Formula & System & Method & Remark & ¹⁷O C_Q [MHz] \\
\hline
amorphous In-Ga-Zn-O (In:Ga:Zn = 1:1:4) & O atom (bonded to 2 In and 1 Zn; 3.01 Å from the defect) at an O vacancy with one H 3.0 Å away (charge -1; as H on metal; the missing O was bonded to 1 In and 2 Zn; the metals nearest to the vacant site are In at 1.5 Å, Zn at 1.7 Å, Zn at 2.6 Å, Ga at 3.1 Å and Zn at 3.1 Å) & LAK on r²SCAN geometries & such values missed their lab check; a learned potential made the glass; metals trap two of the electrons, and in HSE06 such forms are almost never as stable as charge +1 & 4.47 \\
a-GaZnO (Ga:Zn = 2:1) & O atom (bonded to 2 Ga and 1 Zn at 1.84 to 1.98 Å), undefected host, quenched structure no. 4 & LAK on r²SCAN geometries & such values missed their lab check; a learned potential made the glass & -1.96 \\